| crystal | symmetry | case | functional | remark | result |
|---|---|---|---|---|---|
| Sn5Sb | Cm | [010]–[100] shear strain: +3.38% | DFT-PBE | - | mean distance to the nearest neighbour 3.074 Å; shortest distance from Sn to its first shell of neighbours 3.062 Å; longest distance from Sn to its first shell of neighbours 3.249 Å |
| CsCdClI2 | Pmmm | +0.5% (010) biaxial strain | PET-MAD-S 1.6 (machine-learned potential) | - | volume 37.6 Å³ per atom |
| TiPtSe4 | P2/m | - | optB88-vdW | - | calculated band gap 0.00 eV |
| beta1-divanadium hydride | - | - | DFT-r2SCAN | doubtful: it includes the strain energy of another functional's geometry | formation energy -0.18 eV per atom |
| TaNbN2 | Pmc2_1 | - | DFT-PBE | - | formation energy -0.80 eV per atom |
| Cu4In3AlO8 | P2/m | +1% uniaxial strain along [001] | DFT-r2SCAN | - | longest distance from Cu to its first shell of neighbours 1.858 Å; mean transverse strain -0.390 % |
| WMo3 | Cmmm | - | SevenNet-l3i5 (machine-learned potential) | - | formation energy -0.02 eV per atom |
| MgAl2SiO6 | P-3m1 | -1.5% (0001) biaxial strain | DFT-r2SCAN | - | electron effective mass 0.48 electron masses |